Simulation summary

Formula, System, Method, Remark, Onset of the O K-edge absorption (where the cross-section reaches 0.25 Mb) [eV], Centroid of the O K-edge absorption (over 528 to 548 eV) [eV], Peak energy of the O K-edge absorption (1st of 2 peaks) [eV], Peak energy of the O K-edge absorption (2nd of 2 peaks) [eV]
amorphous InGaZnO4 cooled from the melt at 3 K/ps, "O atom (neighbours Ga at 1.84 Å (which has 4 O), Ga at 1.86 Å (4 O), In at 2.19 Å (5 O)), defect-free, quenched sample 2, 1 eV broadening, energy scale calibrated to ZnO's measured peak", LAK with a full core hole on r²SCAN geometries, such values missed their lab check; a learned potential made the glass, 532.35, 538.51, 534.4, 547.0